Calculated properties

* MoSi2-type Al₂Os (110), film 8.9 angstroms in thickness: DFT (LDA) work function 4.62 eV